Computed values

Task: estimate the HSE06 result for substitutional As on the B site (As_B) in freestanding monolayer h-BN (remark: the conduction band edge is a weakly bound state; such values missed their lab check).
Answer: charge-state transition level (1+/0) under the CBM 6.11 eV

Q: What does optB88-vdW//rev-vdW-DF2 give for NO-covered Si-terminated NiSi2(111) (surface cell area 1.15 nm²) (remark: not checked against measurements; the surface itself rearranges; at best metastable in rev-vdW-DF2; lies above a mixture of thinner and denser layers in rev-vdW-DF2)?
A: The integral adsorption energy per adsorbate at 9.5 nm⁻² (negative if bound) is -1.93 eV, the integral adsorption energy per adsorbate at 11.3 nm⁻² (negative if bound) is -1.91 eV and the integral adsorption energy per adsorbate at 12.2 nm⁻² (negative if bound) is -1.73 eV.